First-principles data

Formula; Symmetry; Case; Theory; Remark; Result
TaMnNiRh; I-4m2; +1.5% uniaxial strain along [001], other dimensions held; PBEsol+DMFT; -; "largest lasting moment of a d shell in the paramagnet 2.580 μB; largest instantaneous moment of a d shell 3.003 μB"
trigonal Bi2Te2ICl; P3m1, no. 156; -; PBEsol+D3; doubtful: it includes the strain energy of another functional's geometry; energy of formation -0.55 eV/atom